Computed values

## trigonal TiBr2 (titanium dibromide) (P-3m1)
revTPSS results
remark: it relaxed far from the starting structure
E_f: -1.16 eV/atom
measured: formation enthalpy = -398 kJ/mol (CdI2 type)

## monoclinic Pt3Ta (P21/m)
OFR2 results
E_f: -0.74 eV/atom

## hexagonal AlSc2 (P63/mmc)
PET-OMATPES (a learned potential that was trained on r²SCAN), at its own relaxed structure and not DFT's results
E_f: -0.38 eV/atom

## tetragonal IrEuGe3 (I4mm)
HSE results
E_f: -0.62 eV/atom